Computed values

Within rMS-RPBEl, a neutral missing carbon atom (VC) (site 1 of 2) in trigonal AlNb3C2N2 (P3m1) (32-atom cell) is found to have a DOS near EF (about ±0.4 eV) of 0.438 states/eV per atom. A substitutional lead impurity at the bismuth site (PbBi) in monoclinic Bi2Se3O10 (C2/c) (1 in 4) was studied in DFT (PBEsol), where its total magnetic moment per cell equals 1 μ_B and its maximum atom-resolved spin moment equals 0.200 μ_B. Within HISS, the (100) facet of triclinic ordered In0.5Al0.5Se (P-1) (9.9 Å film) is found to have a computed bandgap energy of 1.84 eV. The (100) facet of monoclinic BiMnCuSe3 (P21/m) (15.1 Å film) was studied in HSE06 hybrid DFT (remark: not the ground state), where its specific surface energy equals 0.11 J/m^2. Hg substituting for In (16-fold site) in In6Al7 (R-3m) (1 in 24) was studied in r²SCAN+SOC (remark: doubtful), where its DOS near EF (about ±0.4 eV) equals 0.381 states/eV per atom. The (11-20) facet of rhombohedral AlPdSrBa (R3m) (4.4 Å film) was studied in HSE06 hybrid DFT (remark: doubtful: it includes the strain energy of another functional's geometry), where its specific surface energy equals 0.51 J/m^2. A neutral Sb-on-V antisite in NbVGe2Sb2 (P4mm) (24-atom cell, from the pure elements) was studied in MS-B86bl (remark: doubtful: it includes the strain energy of another functional's geometry), where its formation enthalpy equals 4.23 eV. monoclinic CrNbTe5 (P21/m) was studied in PET-OMat-S (machine-learned potential), where its formation enthalpy equals -0.30 eV atom⁻¹.